| Formula | Symmetry | System | Functional | Strain normal to the (001) plane [%] |
|---|---|---|---|---|
| tetragonal Ni$_{3}$Al$_{5}$ | #123 | +1% biaxial strain in the (001) plane | DFT-PBEsol | -1.553 |
| CuAu-ordered InGaSb2 | P-4m2 | -1% biaxial strain in the (001) plane | DFT (LDA) | 1.034 |